DFT results

r2SCAN run on Mg2CdAs2 (space group I41/acd) finished: density = 4.26 g/cc, decomposition energy ΔEd (compound minus competing phases) = 6 meV/atom, cohesive energy per atom = 2.63 eV atom⁻¹
r2SCAN run on Pr2GaAl2Ge (space group Pmm2) finished: ξ_clean (r²SCAN) = 2729 nm, λL (clean limit, r2SCAN) = 65 nm, λ⟨ω²⟩ (r2SCAN) = 125 meV², logarithmic average phonon frequency ω_log = 14.1 meV
PBE0 run on NaScTi2O6 (space group R3) finished: E_f = -3.2 eV atom⁻¹
r2SCAN+U with the gap of HSE06, with independent particles run on copper titanate (CuTiO3) (space group Cc) finished: optical constant k of the film at 193 nm = 1.17, thin-film refractive index (n) at λ = 193 nm = 2.26